Calculated properties

Crystal	Space group	Case	Functional	Calculated min. direct gap [eV]
calcite-type GaBO3	R-3c	+3% equibiaxial strain in (0001), other strain components zero	PBE0@PBE	5.504
Ge2PBr	-	sheet, +1.2% biaxial strain in its plane	HSE06	1.802